Calculated properties

[r²SCAN] Al at the coherent interface of Rh(111) with Ru(0001), substituting for Rh 1.1 Å from the interface plane, one solute atom per 0.75 nm², matched at 1:1 surface cells, rotated by 0°, Ru strained by -0.6% and -0.6% (remark: not checked against measurements; an idealized interface, with no sites tried inside the Ru): segregation energy from a substitutional site in bulk Rh (negative if bound) = 0.44 eV
[RPBE] Zn at the Rh(111)/TiN(111) coincidence interface with N-terminated TiN, A = 1.00 nm² per solute, coincidence lattice of 16:13 surface meshes, azimuthal rotation 13.9°, TiN strained by -0.4% and -0.4% (remark: not checked against measurements; an idealized interface, with no sites tried inside the TiN): segregation energy from a substitutional site in bulk Rh (negative if bound) (most stable site) = -0.37 eV
[r²SCAN] Co segregated at the Σ3 (112)[1-10] symmetric tilt grain boundary in fcc Rh, replacing Rh at the most open boundary site, coverage of one solute atom per 0.71 nm² (remark: this method missed its lab check): segregation energy from a substitutional site in bulk Rh (negative if bound) = 0.08 eV
[GGA-PBEsol] W at the coincidence interface between Rh(111) and bcc Ta(110), one solute per 0.75 nm² of interface, lattice-matched at 6:5 surface cells with a 19.5° twist, mismatch strain of -0.4% and -2.4% taken up by Ta (remark: not checked against measurements; an idealized interface, with no sites tried inside the Ta): segregation energy from a substitutional site in bulk Rh (negative if bound) (most stable site) = 0.09 eV